Computed values

trimethylsilylated α-cristobalite SiO2(101) (2.4 OSiMe3/nm², 2.4 OH/nm²), band of the bend of OH bonded to Si (mixed with the Si-O stretch of OH bonded to Si; motion of the slab's own bonds; one mode per cell) at the reacting site before the step O-H* + SiMe3(NMe2) → O-SiMe3* + HNMe2, cell area 1.6 nm² / GGA-PBEsol (remark: not checked against measurements; one of several forms of this termination; less sure, as it couples to atoms that were held) / infrared intensity (per cell, field normal to the surface) 85 km/mol